Crystal & Space group & System & Method & Result \\
\hline
As2STeSe & P2/m & - & HSE06 hybrid DFT & theoretical min. direct gap 0.809 eV \\
triclinic NBrCl & P1̄ & +2.4% biaxial strain parallel to (100), zero out-of-plane strain & HSE06+D3 & theoretical min. direct gap 3.211 eV \\
monoclinic ScBiSb₂Se₂Te₄ & Pm & - & DD-RSH-CAM & theoretical min. direct gap 1.091 eV \\
monoclinic AuNO₂F₆ & P2/m & at p = 1 GPa & PBEsol+D3(BJ) & theoretical min. direct gap 1.541 eV \\
monoclinic CaSnI₄ & C2/m & - & HSEsol & theoretical min. direct gap 2.849 eV \\
In2Se5S & P1 & +2% uniaxial strain along [001] & HSE06+D3(BJ) & theoretical min. direct gap 1.464 eV; elastic strain energy 1.041 meV per atom; uniaxial stress (tension positive) 0.616 GPa \\
orthorhombic ordered Zn₀.₂Cd₀.₈S₀.₂Se₀.₈ & Imm2 & shear strain of +3% between the [100] and [010] directions & HSE06 hybrid DFT & theoretical min. direct gap 1.597 eV; elastic strain energy 0.862 meV per atom; shear stress 0.341 GPa \\
cubic TiRhAs & F4̄3m & ε_[111] = +1%, uniaxial & DFT-LDA & theoretical min. direct gap 1.683 eV \\